Computed values

## K2CuCl3 in Pnma
DFT-r2SCAN results
volume: 25.7 Å³ per atom

## HfNi15Sn4 in #123
DFT-r2SCAN results
volume: 12.6 Å³ per atom